| formula | system | method | remark | ΔE_pass vs. gas-phase N₂ and H₂ molecules, negative if exothermic, E_F at the mid-gap of a-InGaZnO₄ [eV] | passivation reaction energy (negative if exothermic) from NH₃, releasing H₂, Fermi level at mid-gap of amorphous InGaZnO₄ [eV] |
|---|---|---|---|---|---|
| NH-decorated oxygen vacancy close to the a-SiO₂/a-InGaZnO₄ interface in model 2 | 0.5 Å into the a-InGaZnO₄ from interface 1 | r²SCAN | one site in one model; includes a wider rearrangement of the stack; a lower structure may be missing; not checked against measurements | -0.05 | 0.94 |